compound & space group & case & method & remark & result \\
\hline
tungsten silicide & I4/mmm, tetragonal & suspended (110)-oriented film, 1.14 nm in thickness,, thickness: 5 atomic layers, top-side adsorbate: ordered O at 5.6 atoms/nm², temperature: 300 K, transport direction: [1-10] & r2SCAN meta-GGA & not checked against measurements & conductance per unit width in the ballistic limit 4.83 G₀/nm; ballistic conductance per unit area 0.329 ×10¹⁵ S/m²; ballistic G/A as a fraction of the bulk value 2.51; CRTA conductivity divided by the bulk value at identical τ 0.923; ballistic conductance relative to the clean film along the same crystal direction 0.786 \\
OsAl & Pm-3m, cubic & suspended (110)-oriented film, 0.85 nm in thickness,, conduction along [1-10] at 300 K, 4 atomic planes thick & RPBE on rescaled r²SCAN geometries & not checked against measurements & conductance per unit width in the ballistic limit (Fermi energy shifted by -0.2 eV) 10.7 G₀/nm; conductance per unit width in the ballistic limit (Fermi energy shifted by -0.1 eV) 10.9 G₀/nm; conductance per unit width in the ballistic limit (Fermi energy shifted by +0.1 eV) 10.5 G₀/nm; conductance per unit width in the ballistic limit (Fermi energy shifted by +0.2 eV) 9.52 G₀/nm \\
MoSi2 & I4/mmm & free-standing 2.94 nm thick (110) film, 13 atomic layers, with 5.6 H atoms/nm² adsorbed in an ordered layer on the top face, 300 K, current along [1-1-1] & PBEsol on rescaled r²SCAN geometries & not checked against measurements & conductance per unit width in the ballistic limit 8.43 G₀/nm; ballistic conductance per unit area 0.222 ×10¹⁵ S/m²; ballistic G/A as a fraction of the bulk value 1.43; CRTA conductivity divided by the bulk value at identical τ 0.990; ballistic conductance relative to the clean film along the same crystal direction 0.932 \\
Ru2Al3 & I4/mmm, tetragonal & suspended (001)-oriented film, 0.71 nm in thickness,, 5 atomic planes, Al termination top and bottom, bulk-truncated d12(Al–Ru) = 1.26 Å, 300 K, I ∥ [010] & PBEsol on rescaled r²SCAN geometries & not checked against measurements & conductance per unit width in the ballistic limit (Fermi energy shifted by -0.2 eV) 5.64 G₀/nm; conductance per unit width in the ballistic limit (Fermi energy shifted by -0.1 eV) 4.91 G₀/nm; conductance per unit width in the ballistic limit (Fermi energy shifted by +0.1 eV) 4.35 G₀/nm; conductance per unit width in the ballistic limit (Fermi energy shifted by +0.2 eV) 4.13 G₀/nm \\
diplatinum silicide & I4/mmm, tetragonal & suspended (001)-oriented film, 0.4 nm in thickness,, 3 atomic layers, Si-terminated on both sides, T = 300 K, transport along [110] & RPBE on rescaled r²SCAN geometries & not checked against measurements & conductance per unit width in the ballistic limit 1.52 G₀/nm; ballistic conductance per unit area 0.293 ×10¹⁵ S/m²; ballistic G/A as a fraction of the bulk value 0.549; CRTA conductivity divided by the bulk value at identical τ 0.479 \\
nickel & Fm-3m, cubic & suspended (110)-oriented film, 1.1 nm in thickness,, conduction along [1-10] at 300 K, 9 atomic planes thick & GGA-PBEsol & not checked against measurements & conductance per unit width in the ballistic limit 22.7 G₀/nm; ballistic conductance per unit area 1.60 ×10¹⁵ S/m²; ballistic G/A as a fraction of the bulk value 0.840; CRTA conductivity divided by the bulk value at identical τ 0.799; G↑/(G↑ + G↓) in the ballistic limit (↑ = majority spin) 35 % \\
Ta2Si & I4/mcm & free-standing 1.03 nm thick (100) film, 10 atomic layers, both faces Si-terminated, 300 K, current along [001] & RPBE on rescaled r²SCAN geometries & not checked against measurements & conductance per unit width in the ballistic limit 7.17 G₀/nm; ballistic conductance per unit area 0.535 ×10¹⁵ S/m²; ballistic G/A as a fraction of the bulk value 1.08; CRTA conductivity divided by the bulk value at identical τ 1.21 \\
triniobium aluminide & Pm-3n, cubic & suspended (100)-oriented film, 1.24 nm in thickness,, 9-atomic-layer slab, Al/Nb termination on both surfaces, T = 300 K, transport along the higher-conductivity in-plane <100> direction & RPBE on rescaled r²SCAN geometries & not checked against measurements; functionals differ widely on its moments & conductance per unit width in the ballistic limit 8.30 G₀/nm; ballistic conductance per unit area 0.517 ×10¹⁵ S/m²; ballistic G/A as a fraction of the bulk value 0.538; CRTA conductivity divided by the bulk value at identical τ 0.422 \\